Within PBEsol, a single Al adatom at a type-A step edge (square microfacet) of Pd(111) (remark: the same calculation in r2SCAN+rVV10 missed its lab check on metal adatoms; one such structure, met by chance) is found to have an adsorption energy from the free atom, once it has entered or rearranged the surface of -6.236 eV.

Within r²SCAN+rVV10, one adsorbed Ta atom on the bare (10-10) surface of AlN (remark: this method missed its lab check on metal adatoms; a lower site may have been missed; one such structure, met by chance) is found to have an adsorption energy from the free atom, once it has entered or rearranged the surface of -5.094 eV.

Within r²SCAN+rVV10, a single W adatom on Cu(100) with a quarter monolayer of N (remark: this method missed its lab check on metal adatoms; the added element's arrangement is assumed; one such structure, met by chance) is found to have an adsorption energy from the free atom, once it has entered or rearranged the surface of -6.816 eV.

Within r²SCAN+rVV10, a single Mo adatom at a close-packed step of Ag(100) (remark: this method missed its lab check on metal adatoms; one such structure, met by chance) is found to have an adsorption energy from the free atom, once it has entered or rearranged the surface of -2.787 eV.

one Ti adatom on the Au(111) surface biaxially compressed by 3% was studied in r²SCAN+rVV10 (remark: this method missed its lab check on metal adatoms; probably depends on the cell's size; one such structure, met by chance), where its adsorption energy from the free atom, once it has entered or rearranged the surface equals -4.952 eV.

an adsorbed Cr monomer at a type-B step (triangular microfacet) on Al(111) was studied in r²SCAN+rVV10 (remark: this method missed its lab check on metal adatoms; one such structure, met by chance), where its adsorption energy from the free atom, once it has entered or rearranged the surface equals -3.321 eV.